DFT results

Task: estimate the PET-OMat-S (machine-learned potential) result for Mg<sub>3</sub>Rh<sub>2</sub>PdIn<sub>3</sub> [P-62m] (remark: without LO-TO splitting).
Answer: highest optical phonon frequency at Γ 285 1/cm

Q: What does DFT (r2SCAN) give for CaPbHf<sub>2</sub>O<sub>6</sub> [Imm2] ((100) biaxial strain, ε<sub>∥</sub> = +3%, ε<sub>⊥</sub> = 0)?
A: The direction-averaged in-plane stress σ<sub>ip</sub> (positive for tension) is 10.70 GPa.

Q: What does DFT (PBEsol) give for ordered Ga<sub>0.75</sub>Al<sub>0.25</sub>P [P-4m2] ((001) plane strained biaxially by -0.75%)?
A: The cell volume per atom is 20.0 A^3/atom.

Q: What does hybrid DFT (HSE06) give for MgCd<sub>3</sub>S<sub>2</sub>Se<sub>2</sub> [R3m]?
A: The calculated minimum vertical band gap is 1.293 eV.

Q: What does DFT (r2SCAN) give for MgMn<sub>2</sub>Zn<sub>4</sub>O<sub>7</sub> [R3m] (using the MgCd<sub>2</sub>Zn<sub>4</sub>O<sub>7</sub> cell parameters)?
A: The average nearest-neighbour interatomic distance is 2.020 Å and the mean distance d<sub>avg</sub> of the 4 nearest atoms from the Mn site is 2.072 Å.

Task: estimate the DFT (LDA) result for Ga2SeS [P3m1].
Answer: calculated minimum vertical band gap 1.095 eV

Task: estimate the hybrid DFT (HSE06) result for Sc<sub>2</sub>CdGa [Fm-3m].
Answer: calculated electronic band gap 0.00 eV

Q: What does DFT (r2SCAN) give for Zn<sub>2</sub>GeSiSb<sub>3</sub>As [P1]?
A: The electron effective mass is 0.14 m₀.

Q: What does MACE-MPA-0 (machine-learned potential) give for ordered Zr<sub>0.25</sub>Ti<sub>0.75</sub>Si [Cm] (+2% strain along the [100] axis, no transverse cell relaxation) (remark: without LO-TO splitting)?
A: The highest optical phonon frequency at Γ is 406 1/cm.

Q: What does DFT (PBEsol) give for InGa<sub>2</sub>AsSb<sub>2</sub> [P3m1]?
A: The cell volume per atom is 28.6 A^3/atom.

Task: estimate the PET-OMAD-S (machine-learned potential) result for AlBAsSb [R3m].
Answer: cell volume per atom 20.3 A^3/atom

Q: What does RPA@r2SCAN give for Ba<sub>2</sub>AuAs [Fm-3m]?
A: The formation energy from the elements is -1.10 eV/atom.

Task: estimate the hybrid DFT (HSE06) result for Mg2CdZnS4 [P-42m].
Answer: calculated electronic band gap 3.45 eV

Q: What does DFT (r2SCAN) give for Zn<sub>2</sub>HgSbI<sub>3</sub> [Pm]?
A: The mean distance d<sub>avg</sub> of the 4 nearest atoms from the Sb site is 2.620 Å.

Task: estimate the DFT (r2SCAN) result for SrYRu2Ge2 [P4mm].
Answer: D<sub>calc</sub> 6.652 g/cc, average nearest-neighbour interatomic distance 2.684 Å, lattice parameter a 4.316 Å, lattice constant c 7.021 Å and mean distance d<sub>avg</sub> of the 9 nearest atoms from the Y site 3.022 Å

Q: What does rSCAN give for LiPd2H [Fd-3m] (remark: doubtful: it includes the strain energy of another functional's geometry)?
A: The formation energy from the elements is -0.14 eV/atom.